DFT-LDA predicts that lithium niobite (P63/mmc) ((11-20) plane strained biaxially by +1.6%) has an energy relative to the unstrained cell of 5.355 meV/atom and a mean in-plane stress, positive in tension of 5.638 GPa.